## an O vacancy with added F near the interface of amorphous SiO2 on amorphous InGaZnO4, 0.8 Å into the amorphous InGaZnO4 from interface 1
hybrid DFT (HSE06) results
remark: one site in one model
M_tot (spin) for charge state +1: 0.00 μ_B
shortest bond distance from the F atom, to a neighbouring Si, charge state +1: 1.626 angstrom
intrinsic atomic orbital charge, F atom, q = +1: -0.52 e

## polar orthorhombic ZrO2 (space group 29) with cation-site Lu at 6.25% and compensating O vacancies on 1.56% of the O sublattice, (001) film with ε_xx = ε_yy = +2% in the film plane, one quasirandom Zr30Lu2O63 supercell, monodomain, index 1 for the long axis, index 3 for the polarization direction relative to fluorite
DFT (LDA) results
remark: not checked against measurements
stiffness matrix element C44: 78 GPa
stiffness matrix element C55: 72 GPa
stiffness matrix element C66: 100 GPa

## GaN, point defect Mg_Ga
hybrid DFT (HSE06) results
remark: a further charge may be stable; not checked against measurements
highest stable defect charge state: 0.00 e
minimum stable charge state: -1 e

## gas-phase reaction GaCpCl2 → GaCl2 + Cp
a collision-limit estimate on PBE0-D3(BJ) results
remark: not checked against measurements
log10 of the upper-bound first-order rate constant (s⁻¹) in the high-pressure limit at 200 °C: -8.2
log10 of the upper-bound first-order rate constant (s⁻¹) in the high-pressure limit at 300 °C: -3.4
log10 of the upper-bound first-order rate constant (s⁻¹) in the high-pressure limit at 400 °C: 0.0

## amorphous SiOCN containing 11 atomic percent hydrogen (modeled as Si40O40N18C10H14), reaction Si-C + HF → Si-F + H-C of one molecule with one Si-C bond, one representative bond, r = 1.88 Å, attacked atom Si (neighbors O ×2, N ×1, C ×1), leaving atom C (neighbors H ×2, Si ×2, angles to the bond 106°/106°/129°)
r2SCAN+rVV10 results
remark: not checked against measurements; the glass is a bond-switching model
pre-reaction complex (PRC) formation energy from the free gas molecule and the empty glass host: -0.43 eV

## chain-C6 adsorbed on Si-terminated PtSi(011) (axes b < a < c), chain-C6: a chain of bare carbon atoms
r2SCAN+rVV10//rev-vdW-DF2 results
remark: the same calculation in rev-vdW-DF2 missed its lab check
formation energy ΔE_f with respect to gaseous CH4 and H2: 13.01 eV

## diffusion of the Ni vacancy along the coincidence interface of NiAl(110) with bcc Ta(110), 2:3 coincidence cell, rotation angle 0°, Ta strained by 0.1% and 0.1%
DFT (r2SCAN) results
remark: this method missed its lab check; an idealized interface
segregation energy referenced to the identical defect in bulk NiAl (negative values favor segregation): 0.00 eV

## 2H-MoS2 (P63/mmc), C on Mo's site
r2SCAN+rVV10 with HSE06 band edges results
remark: such peaks were too low in GaN
PL band maximum ħω_max for radiative capture of a CBM electron in charge state 0: 0.82 eV

## the gas-phase ligand exchange ZnCl2 + AlI3 → ZnClI + AlClI2
CCSD(T)//ωB97X-D3(BJ) results
remark: not checked against measurements
ΔH_rxn at 298 K: -31.0 kJ mol⁻¹

## C2H2 adspecies on the Si termination of NbSi2(10-12)
rev-vdW-DF2 results
remark: this method missed its lab check on binding energies
free energy of adsorption with harmonic vibrational contributions at 200 °C and 10 Pa: -1.39 eV
free energy of adsorption with harmonic vibrational contributions at 300 °C and 10 Pa: -1.13 eV
free energy of adsorption with harmonic vibrational contributions at 400 °C and 10 Pa: -0.87 eV

## HfCl4 adsorbed on amorphous HfO2 with 6.7 F per nm², coverage 0.84 per nm², intact
RPA@PBEsol//r2SCAN+rVV10 results
remark: not checked against measurements; one small patch, and a learned potential made the glass; the surface is metastable, as it has a lower form; a bond of the surface opens
adsorption energy E_ads (negative = exothermic): -1.79 eV

## a-In-Ga-O (cation ratio In:Ga = 1:1), O atom (bonded to 2 In and 1 Ga; 3.27 Å from the defect) at an O vacancy holding one H (charge +1; as H on metal; the missing O was bonded to 2 In and 1 Ga; nearest metals Ga at 1.7 Å, In at 2.1 Å, In at 2.8 Å, Ga at 3.1 Å and Ga at 3.2 Å)
HSE06 on r2SCAN geometries results
remark: such values missed their lab check; a learned potential made the glass
C_Q(¹⁷O): 5.56 MHz

## InP, V_In–V_P center, charge +1, spin 1/2, about Cs symmetry, nucleus: In with 4 P at 2.52 to 2.62 Å, 6.36 Å from the atom with the most spin, mean of 2 alike
hybrid DFT (HSE06) results
net unpaired spin inside the atomic Voronoi polyhedron: 0.007 electrons
s contribution to the site's PAW-sphere spin magnetisation: 0.002 electrons
site-projected net spin of p character (PAW sphere): 0.006 electrons
d contribution to the site's PAW-sphere spin magnetisation: 0.001 electrons

## amorphous MoO3 with 4.1 OH per nm² (a model of molybdenum's native oxide), inhibitor layer of trimethoxy(propyl)silane (bound by Si(nPr)(OMe)3 → SiC5H13O2* + CH3O*), 1.46 nm² cell
r2SCAN+rVV10 results
remark: this method missed its lab check on layers' densities and losses; not fully relaxed; one patch of a glass that a learned potential made; the reference surface relaxed to a lower form
differential reaction energy per molecule between coverages of 0.7 and 1.4 nm⁻²: -1.19 eV
differential reaction energy per molecule between coverages of 1.4 and 2 nm⁻²: -0.37 eV

## surface reaction CCCCC_ads → CCC_ads + C2_ads at the Ni/Si-terminated (111) surface of NiSi
harmonic transition-state theory on RPBE//rev-vdW-DF2 results
remark: the surface itself rearranges
log10 k_fwd (s⁻¹) at 200 °C: -0.9
log10 k_fwd (s⁻¹) at 300 °C: 1.7
log10 k_fwd (s⁻¹) at 400 °C: 3.5

## fluorinated wurtzite-type ZnO(10-10) (restructured, F-bearing) after a surface HF uptake of 3.0 molecules/nm², simulation cell with a 1.34 nm² cross-section parallel to the surface
r2SCAN+rVV10 results
remark: a rebuilt layer, which a real surface needn't reach
vacuum potential energy step change from the unmodified surface, relative to the deep-slab potential: -0.51 eV

## elementary step H2O* + iPr-amd* → OH* + HiPr-amd* over Cu(111), HiPr-amd: N,N'-diisopropylacetamidine, iPr-amd: N,N'-diisopropylacetamidinate
r2SCAN+rVV10//rev-vdW-DF2 results
remark: not checked against measurements
reaction energy with each species adsorbed separately: -0.24 eV

## electron-attachment-induced fragmentation of vapor-phase ZnH(SiH3) into Zn(SiH3)⁻ and neutral H
B2GP-PLYP-D3(BJ)//ωB97X-D3(BJ) results
remark: not checked against measurements
thermochemical threshold at 0 K: 1.91 eV

## pair of neutral Ca and Ru atoms in vacuum, lowest state found, E(AB) − E(A) − E(B)
scalar-relativistic Hartree-Fock results
remark: not checked against measurements
interaction energy ΔE_int at 0.6 Å: 891.6 eV
interaction energy ΔE_int at 0.7 Å: 531.2 eV
interaction energy ΔE_int at 0.8 Å: 311.0 eV
interaction energy ΔE_int at 0.9 Å: 186.4 eV
interaction energy ΔE_int at 1 Å: 115.5 eV
interaction energy ΔE_int at 1.1 Å: 73.63 eV

## (0001) face of 4H-SiC with one hydrogen atom bonded to every surface silicon atom, etch step (*C)3SiH + HF(g) → (*C)2SiHF + *CH (HF breaking the Si-C back bond), computational cell spanning 0.98 nm² in the surface plane
transition-state theory on rev-vdW-DF2//r2SCAN+rVV10 results
remark: r2SCAN+rVV10 missed its lab check on barriers; on the hexagonally stacked one of this polytype's two terraces
log10 of the elementary-step rate per free surface site in s⁻¹ from the gas at p = 1 Torr and T = 25 °C: -32.9
log10 of the elementary-step rate per free surface site in s⁻¹ from the gas at p = 1 Torr and T = 250 °C: -17.6
log10 of the elementary-step rate per free surface site in s⁻¹ from the gas at p = 1 Torr and T = 600 °C: -9.4
log₁₀[k(25 °C)/s⁻¹] for reaction from the adsorbed complex: -26.8

## Zn and Ti co-doped wurtzite AlN (16.7% and 16.7% of cation sites, respectively), 0 GPa, one Al32Zn8Ti8N48 quasirandom supercell, spatially uniform +P to −P switching through P6_3/mmc
r2SCAN+rVV10 results
transition-state cell volume normalized per cation site: 20.62 Å^3
c/a ratio at the saddle point: 1.295
calculated energy gap (at the transition state): 0.5 eV

## a shorted capacitor of wurtzite Al0.67Sc0.33N (0001) between Ti-ended TiN(111) electrodes, 8 cation planes thick, ordered alloy with zigzag chains of the rarer cation, rock-salt TiN strained to fit the film, abrupt single-domain model, with 2/3 N added for each outermost cation at its top interface, at the bottom electrode
PBEsol on r2SCAN+rVV10 geometries results
remark: the same calculation in r2SCAN+rVV10 missed its lab check; the electrode is strained by up to 5.6%; an electrode reconstructed; includes any change in the interface's bonding
ΔΦ_B for electrons (P away from electrode − P toward electrode): -0.95 eV

## Zr2Al2O7 with an amorphous structure, reaction Al-O + NH3 → Al-NH2 + H-O of one molecule with one Al-O bond, one scissile bond (1.85 Å, chosen for a low TS), attacked Al center bound to 5 O, leaving-group O to 1 Al and 3 Zr at 91°, 101° and 110° to the scissile bond
r2SCAN on r2SCAN+rVV10 geometries results
remark: barely checked against measurements; a learned potential made the glass; other bonds change too; probably about 0.2 eV too low, to judge by coupled cluster on molecules; the search is unsure in glasses with a metal; the attacked bond doesn't fully break
reaction barrier measured from the free molecule and the empty glass: 1.39 eV
activation energy E_a from the lowest-energy pre-reaction state at the bond: 1.37 eV

## orthorhombic Nb3B3C (Cmcm), r²SCAN geometry, c < a < b setting
r2SCAN+SOC + Boltzmann transport with a constant relaxation time results
remark: the same calculation in r2SCAN missed its lab check on Hall coefficients for a constant mean free path; so anisotropic that a polycrystal's value can lie far from the mean
ordinary Hall coefficient for B ∥ a and ω_cτ ≪ 1 at 295 K (R_H < 0 for electrons): -6.73 ×10⁻¹⁰ m³/C
ordinary Hall effect (OHE) coefficient in a weak b-axis magnetic field at 295 K (negative for electrons): -2.59 ×10⁻¹⁰ m³/C
normal Hall coefficient at 295 K in a weak magnetic field parallel to c (negative for n-type conduction): -4.92 ×10⁻¹⁰ m³/C
ordinary R_H at 295 K (low-field limit, directional average, negative if electron-like): -4.75 ×10⁻¹⁰ m³/C

## gas-phase dissociative ionization e⁻ + AlH2(OiPr) → AlH2⁺ + OiPr + 2 e⁻
PBE0-D3(BJ)//ωB97X-D3(BJ) results
remark: not checked against measurements
thermochemical threshold at 0 K: 11.94 eV

## amorphous SiO2 film surface with an areal OH density of 4.1/nm², reaction O-[C3H9Si]* + ZrCl4 → O-ZrCl3* + [C3H9Si]Cl at a full inhibitor layer of (dimethylamino)trimethylsilane (bound by SiMe3(NMe2) + H* → SiC3H9* + C2H7N; 2.8 per nm²), less one molecule per cell,, cell footprint 1.45 nm²
HSE06-D3(BJ)//r2SCAN+rVV10 results
remark: not checked against measurements; one patch of a glass that a learned potential made; the slab has a lower form
ΔE‡ relative to the separated reactants: 0.76 eV
surface reaction barrier starting from the adsorbed state: 1.75 eV
ΔE_rxn (separated reactants → adsorbed products): -0.78 eV
reaction energy from the separated reactants to the separated products: -0.22 eV

## gaseous Ni(CO), name: carbonylnickel
ωB97X-D3(BJ) results
Ni–C interatomic distance: 1.682 angstrom

## complex of one oxygen vacancy and 2 fluorine atoms near the a-Al2O3/a-In3GaZn2O8 interface, at a depth of 0.4 Å in amorphous In3GaZn2O8 from interface 1
hybrid DFT (HSE06) results
remark: one site in one model; shallow levels aren't counted
charge state stable throughout the band gap of amorphous In3GaZn2O8: 0.00 e

## polar orthorhombic ZrO2 (space group 29) with cation-site Mg at 3.12% and compensating O vacancies on 1.56% of the O sublattice, (001) film, -2% biaxial strain, one Zr31MgO63 SQS
r2SCAN+rVV10 results
CN_eff(Mg): 5.7
average bond distance of Mg to its bonded neighbors: 2.097 angstrom
CN_eff(Zr): 6.7
average bond distance of Zr to its bonded neighbors: 2.128 angstrom
CN_eff(O): 3.4
average bond distance of O to its bonded neighbors: 2.125 angstrom

## gaseous CH3C(O)CH2
ωB97M-V//ωB97X-D3(BJ) results
remark: not checked against measurements
adiabatic ionization energy (rearranged cation): 6.73 eV

## amorphous Ta2O5 with 4.7 OH per nm², reaction O-H* + Ru(acac)3 → O-Ru(acac)2* + Hacac (Ru(acac)3 = tris(acetylacetonato)ruthenium), 1.27 nm² cell
HSE06-D3(BJ)//r2SCAN+rVV10 results
remark: r2SCAN+rVV10 missed its lab check on barriers; crowded by its periodic images; one patch of a glass that a learned potential made; the slab has a lower form
surface reaction barrier starting from the adsorbed state: 1.78 eV
ΔE‡ relative to the separated reactants: -0.32 eV

## clean (100)-oriented TiN surface, C atom (bonded to 3 H and C; one of 2 alike) of intact adsorbed 3-hexyne, at a coverage of 0.86/nm²
r2SCAN on r2SCAN+rVV10 geometries results
remark: a bond of the surface opens; the hole is probably overscreened in this small cell
Bader charge on C in the core-hole state, including the charge of the hole: -1.10 e
adsorbate Bader electron gain in the core-hole state (overstates charge transfer): 0.55